VSi2, (0001) film, about 8 Å thick, with Ti for the outermost V by DFT (PBE) (remark: doubtful) → DOS within ~0.2 eV of EF 0.755 states/eV per atom
manganese mercury selenide (MnHgSe2) (Cm) by DFT (r2SCAN) → maximum site-projected spin moment 4.284 Bohr magnetons
aluminum gallium nitride (Al5GaN6) (P31m), (10-10) surface plane, 4.7 Å thick layer by HSE06@PBE → electron affinity 3.12 eV
Pb2TeSe (P4/mmm) by DFT (PBE) → V/N 32.9 Å³ per atom